DFT results

According to PET-MAD-S 1.6+D3(BJ) (machine-learned potential), IFCl₂ in No. 2 has a compression modulus of 11 GPa.